First-principles data

| Crystal | Space group | Method | Mean Mo-site bond distance (CN = 11) [Å] |
|---|---|---|---|
| Mo4CoNi3Si4 | #6 | r²SCAN | 2.690 |